Computed values

[HSE] C vacancy with added 4 H near the interface of SiO2 on the polar faces of 4H-SiC, 3.8 Å into the 4H-SiC from interface 1, the Si face, (0001), of 4H-SiC against SiO2 (remark: one site in one model; shallow levels aren't counted): stable charge with the Fermi level at the VBM of 4H-SiC = 2 e, stable charge with the Fermi level at the CBM of 4H-SiC = 0.00 e